Relaxed structures from a DFT study of MoO2I2 adsorbed on Mo(321) precovered with 5.4 Si per nm²

They can include metastable forms and reference structures, such as a clean host or a free molecule. Learned potentials proposed many of the starting structures, and made any amorphous part.

A slab (I2Mo67O2Si6), relaxed in rev-vdW-DF2 with the first 30 atoms held:
77
Lattice="9.9571 0 0 -1.9914 11.1768 0 0 0 25" pbc="T T F"
Mo 0 0 6
Mo 7.966 1.863 6
Mo 5.974 3.726 6
Mo 3.983 5.588 6
Mo 1.991 7.451 6
Mo 0 9.314 6
Mo 2.987 0.532 6.841
Mo 0.996 2.395 6.841
Mo 8.961 4.258 6.841
Mo 6.97 6.121 6.841
Mo 4.978 7.983 6.841
Mo 2.987 9.846 6.841
Mo 5.974 1.065 7.683
Mo 3.983 2.927 7.683
Mo 1.991 4.79 7.683
Mo 0 6.653 7.683
Mo 7.966 8.516 7.683
Mo 5.974 10.379 7.683
Mo 8.961 1.597 8.525
Mo 6.97 3.46 8.525
Mo 4.978 5.322 8.525
Mo 2.987 7.185 8.525
Mo 0.996 9.048 8.525
Mo -0.996 10.911 8.525
Mo 3.983 0.266 9.366
Mo 1.991 2.129 9.366
Mo 0 3.992 9.366
Mo 7.966 5.854 9.366
Mo 5.974 7.717 9.366
Mo 3.983 9.58 9.366
Mo 6.969 0.801 10.184
Mo 4.979 2.674 10.198
Mo 2.999 4.535 10.217
Mo 0.999 6.378 10.194
Mo -1.009 8.243 10.196
Mo 6.969 10.109 10.17
Mo 2.016 8.773 11.002
Mo 0.053 1.327 11.052
Mo 8.018 3.193 11.07
Mo 6.027 5.058 11.098
Mo 4.04 6.916 11.094
Mo 0.053 10.641 11.057
Mo 3.027 1.833 11.878
Mo 1.048 3.682 11.905
Mo -0.957 5.567 11.918
Mo 5.012 9.295 11.895
Mo 3.027 11.152 11.897
Mo 6.976 7.42 11.956
Mo 7.927 9.866 12.627
Mo 7.961 0.534 12.656
Mo 5.96 2.394 12.677
Mo 3.987 4.257 12.735
Mo 1.984 6.149 12.714
Mo -0.011 8.002 12.661
Mo 3.003 8.553 13.538
Mo 1.006 10.358 13.542
Mo 1.037 1.018 13.599
Mo 9.028 2.902 13.586
Mo 7.023 4.777 13.635
Mo 4.981 6.634 13.685
Mo 2.038 3.361 14.302
Mo 0.067 5.352 14.301
Mo 8.051 7.224 14.346
Mo 4.029 1.546 14.36
Mo 6.076 9.105 14.425
Mo 4.062 10.926 14.374
Si 8.927 0.342 14.991
Si 7.026 2.134 14.97
Si 5.057 3.786 15.009
Si 2.773 5.575 15.032
Si -1.077 9.659 14.957
Si 0.773 7.707 15.081
O 3.919 6.5 15.833
Mo 3.403 8.482 15.966
O 1.603 7.984 16.503
I 2.637 11.161 16.814
I 5.891 8.557 17.167

A slab (I2Mo67O2Si6), relaxed in rev-vdW-DF2 with the first 30 atoms held:
77
Lattice="9.9571 0 0 -1.9914 11.1768 0 0 0 25" pbc="T T F"
Mo 0 0 6
Mo 7.966 1.863 6
Mo 5.974 3.726 6
Mo 3.983 5.588 6
Mo 1.991 7.451 6
Mo 0 9.314 6
Mo 2.987 0.532 6.841
Mo 0.996 2.395 6.841
Mo 8.961 4.258 6.841
Mo 6.97 6.121 6.841
Mo 4.978 7.983 6.841
Mo 2.987 9.846 6.841
Mo 5.974 1.065 7.683
Mo 3.983 2.927 7.683
Mo 1.991 4.79 7.683
Mo 0 6.653 7.683
Mo 7.966 8.516 7.683
Mo 5.974 10.379 7.683
Mo 8.961 1.597 8.525
Mo 6.97 3.46 8.525
Mo 4.978 5.322 8.525
Mo 2.987 7.185 8.525
Mo 0.996 9.048 8.525
Mo -0.996 10.911 8.525
Mo 3.983 0.266 9.366
Mo 1.991 2.129 9.366
Mo 0 3.992 9.366
Mo 7.966 5.854 9.366
Mo 5.974 7.717 9.366
Mo 3.983 9.58 9.366
Mo 6.969 0.795 10.17
Mo 4.978 2.664 10.184
Mo 2.988 4.537 10.198
Mo 1.007 6.398 10.218
Mo -0.993 8.241 10.194
Mo 6.957 10.105 10.197
Mo 0.025 10.636 11.002
Mo 0.053 1.327 11.057
Mo 8.019 3.19 11.052
Mo 6.027 5.056 11.07
Mo 4.035 6.921 11.098
Mo 2.048 8.778 11.094
Mo 3.027 1.838 11.896
Mo 1.036 3.695 11.877
Mo -0.943 5.544 11.905
Mo 7.008 7.43 11.919
Mo 3.021 11.158 11.894
Mo 4.985 9.283 11.955
Mo 7.928 0.552 12.626
Mo 5.97 2.396 12.656
Mo 3.97 4.256 12.676
Mo 1.995 6.119 12.736
Mo -0.008 8.011 12.715
Mo 7.955 9.864 12.66
Mo 1.008 1.043 13.542
Mo 1.013 10.415 13.537
Mo 9.004 2.881 13.599
Mo 7.036 4.764 13.587
Mo 5.03 6.639 13.636
Mo 2.99 8.499 13.683
Mo 0.047 5.224 14.302
Mo 8.03 7.213 14.301
Mo 6.06 9.087 14.347
Mo 4.062 1.611 14.374
Mo 2.037 3.406 14.36
Mo 4.085 10.967 14.425
Si 8.881 0.345 14.956
Si 6.936 2.204 14.991
Si 5.035 3.996 14.97
Si 3.065 5.644 15.01
Si 0.782 7.437 15.032
Si -1.219 9.57 15.08
O 1.93 8.359 15.832
Mo 1.418 10.341 15.965
O -0.383 9.84 16.5
I 2.643 1.839 16.817
I 3.906 10.414 17.163

A slab (I2Mo67O2Si6), relaxed in rev-vdW-DF2 with the first 30 atoms held:
77
Lattice="9.9571 0 0 -1.9914 11.1768 0 0 0 25" pbc="T T F"
Mo 0 0 6
Mo 7.966 1.863 6
Mo 5.974 3.726 6
Mo 3.983 5.588 6
Mo 1.991 7.451 6
Mo 0 9.314 6
Mo 2.987 0.532 6.841
Mo 0.996 2.395 6.841
Mo 8.961 4.258 6.841
Mo 6.97 6.121 6.841
Mo 4.978 7.983 6.841
Mo 2.987 9.846 6.841
Mo 5.974 1.065 7.683
Mo 3.983 2.927 7.683
Mo 1.991 4.79 7.683
Mo 0 6.653 7.683
Mo 7.966 8.516 7.683
Mo 5.974 10.379 7.683
Mo 8.961 1.597 8.525
Mo 6.97 3.46 8.525
Mo 4.978 5.322 8.525
Mo 2.987 7.185 8.525
Mo 0.996 9.048 8.525
Mo -0.996 10.911 8.525
Mo 3.983 0.266 9.366
Mo 1.991 2.129 9.366
Mo 0 3.992 9.366
Mo 7.966 5.854 9.366
Mo 5.974 7.717 9.366
Mo 3.983 9.58 9.366
Mo 6.982 0.809 10.217
Mo 4.981 2.653 10.194
Mo 2.974 4.517 10.197
Mo 0.995 6.383 10.17
Mo -0.996 8.253 10.184
Mo 6.971 10.125 10.198
Mo 5.999 5.047 11.002
Mo 0.052 1.333 11.098
Mo 8.023 3.19 11.094
Mo 4.035 6.916 11.057
Mo 2.045 8.779 11.052
Mo 0.053 10.644 11.071
Mo 3.026 1.842 11.919
Mo -0.962 5.57 11.894
Mo 7.01 7.427 11.896
Mo 5.019 9.284 11.878
Mo 3.039 11.133 11.905
Mo 1.002 3.695 11.956
Mo 1.953 6.141 12.627
Mo 7.97 0.531 12.736
Mo 5.967 2.424 12.714
Mo 3.971 4.276 12.661
Mo -0.005 7.986 12.656
Mo 7.952 9.845 12.677
Mo 6.987 4.827 13.536
Mo 4.99 6.632 13.541
Mo 1.048 1.051 13.635
Mo 3.029 8.469 13.599
Mo 1.062 10.353 13.587
Mo 8.963 2.91 13.683
Mo 4.049 1.627 14.302
Mo 2.078 3.5 14.347
Mo 4.029 10.813 14.301
Mo 0.101 5.379 14.425
Mo 8.044 7.199 14.374
Mo 6.019 8.995 14.36
Si 9.039 0.058 15.01
Si 6.755 1.849 15.032
Si 2.908 5.933 14.957
Si 0.962 7.792 14.992
Si -0.939 9.584 14.97
Si 4.759 3.983 15.08
O 7.903 2.774 15.83
Mo 7.392 4.756 15.967
O 5.591 4.258 16.502
I 6.625 7.433 16.817
I -0.076 4.825 17.166

A slab (I2Mo67O2Si6), relaxed in rev-vdW-DF2 with the first 30 atoms held:
77
Lattice="9.9571 0 0 -1.9914 11.1768 0 0 0 25" pbc="T T F"
Mo 0 0 6
Mo 7.966 1.863 6
Mo 5.974 3.726 6
Mo 3.983 5.588 6
Mo 1.991 7.451 6
Mo 0 9.314 6
Mo 2.987 0.532 6.841
Mo 0.996 2.395 6.841
Mo 8.961 4.258 6.841
Mo 6.97 6.121 6.841
Mo 4.978 7.983 6.841
Mo 2.987 9.846 6.841
Mo 5.974 1.065 7.683
Mo 3.983 2.927 7.683
Mo 1.991 4.79 7.683
Mo 0 6.653 7.683
Mo 7.966 8.516 7.683
Mo 5.974 10.379 7.683
Mo 8.961 1.597 8.525
Mo 6.97 3.46 8.525
Mo 4.978 5.322 8.525
Mo 2.987 7.185 8.525
Mo 0.996 9.048 8.525
Mo -0.996 10.911 8.525
Mo 3.983 0.266 9.366
Mo 1.991 2.129 9.366
Mo 0 3.992 9.366
Mo 7.966 5.854 9.366
Mo 5.974 7.717 9.366
Mo 3.983 9.58 9.366
Mo 6.975 0.791 10.184
Mo 4.979 2.647 10.189
Mo 2.987 4.523 10.185
Mo 0.999 6.385 10.199
Mo -0.995 8.244 10.18
Mo 6.975 10.105 10.179
Mo 0.058 1.335 11.061
Mo 8.029 3.195 11.065
Mo 6.039 5.051 11.063
Mo 4.037 6.912 11.061
Mo 2.044 8.784 11.081
Mo 0.048 10.641 11.058
Mo 3.014 1.799 11.935
Mo 1.042 3.676 11.91
Mo -0.952 5.543 11.918
Mo 7.014 7.423 11.921
Mo 5.011 9.277 11.941
Mo 3.011 11.116 11.963
Mo 7.952 0.546 12.641
Mo 5.952 2.406 12.635
Mo 3.961 4.266 12.631
Mo -0.002 8.011 12.646
Mo 7.954 9.871 12.633
Mo 1.98 6.133 12.694
Mo 1.022 1.008 13.634
Mo 9.016 2.89 13.623
Mo 7.026 4.743 13.616
Mo 5.048 6.526 13.601
Mo 3.043 8.381 13.681
Mo 0.997 10.312 13.728
Mo 2.053 3.475 14.313
Mo 0.069 5.335 14.288
Mo 8.024 7.275 14.307
Mo 5.971 9.048 14.35
Mo 4 1.711 14.354
Mo 4.032 11.016 14.383
Si 8.843 0.318 14.978
Si 6.909 2.229 14.971
Si 4.88 4.07 14.993
Si 2.973 5.812 15.037
Si 0.731 7.754 15.054
Si -1.27 9.685 15.069
O 4.12 9.181 15.363
O 2.12 11.151 15.421
Mo 2.217 9.279 16.176
I 3.001 7.157 17.71
I 0.131 9.941 17.806

A slab (I2Mo67O2Si6), relaxed in rev-vdW-DF2 with the first 30 atoms held:
77
Lattice="9.9571 0 0 -1.9914 11.1768 0 0 0 25" pbc="T T F"
Mo 0 0 6
Mo 7.966 1.863 6
Mo 5.974 3.726 6
Mo 3.983 5.588 6
Mo 1.991 7.451 6
Mo 0 9.314 6
Mo 2.987 0.532 6.841
Mo 0.996 2.395 6.841
Mo 8.961 4.258 6.841
Mo 6.97 6.121 6.841
Mo 4.978 7.983 6.841
Mo 2.987 9.846 6.841
Mo 5.974 1.065 7.683
Mo 3.983 2.927 7.683
Mo 1.991 4.79 7.683
Mo 0 6.653 7.683
Mo 7.966 8.516 7.683
Mo 5.974 10.379 7.683
Mo 8.961 1.597 8.525
Mo 6.97 3.46 8.525
Mo 4.978 5.322 8.525
Mo 2.987 7.185 8.525
Mo 0.996 9.048 8.525
Mo -0.996 10.911 8.525
Mo 3.983 0.266 9.366
Mo 1.991 2.129 9.366
Mo 0 3.992 9.366
Mo 7.966 5.854 9.366
Mo 5.974 7.717 9.366
Mo 3.983 9.58 9.366
Mo 6.974 0.801 10.181
Mo 4.981 2.66 10.179
Mo 2.988 4.532 10.194
Mo 0.996 6.38 10.205
Mo -1.014 8.235 10.173
Mo 6.967 10.112 10.171
Mo 2.022 8.776 11.041
Mo 0.066 1.333 11.062
Mo 8.031 3.188 11.067
Mo 6.039 5.055 11.067
Mo 4.025 6.919 11.079
Mo 0.043 10.64 11.073
Mo 3.037 1.808 11.907
Mo 1.05 3.681 11.917
Mo -0.958 5.558 11.944
Mo 6.991 7.427 11.923
Mo 5.002 9.299 11.908
Mo 3.018 11.126 11.911
Mo 5.975 2.393 12.639
Mo 3.976 4.261 12.636
Mo -0.03 8.019 12.637
Mo 7.946 9.864 12.619
Mo 7.962 0.535 12.657
Mo 1.99 6.135 12.743
Mo 1.065 1.02 13.628
Mo 9.029 2.896 13.617
Mo 7.005 4.758 13.616
Mo 4.988 6.607 13.614
Mo 2.998 8.502 13.563
Mo 1.085 10.381 13.668
Mo 4.093 1.615 14.307
Mo 2.091 3.435 14.311
Mo 0.085 5.323 14.319
Mo 7.956 7.21 14.372
Mo 5.99 9.084 14.407
Mo 4.094 11.013 14.437
Si -1.143 9.693 14.948
Si 8.898 0.324 14.987
Si 6.921 2.259 14.978
Si 4.851 4.048 15.006
Si 0.595 7.671 15.037
Si 2.925 5.713 15.128
O 1.837 8.815 15.377
Mo 3.872 8.319 15.956
O 3.053 6.649 16.511
I 6.451 7.588 16.871
I 3.65 10.716 17.241
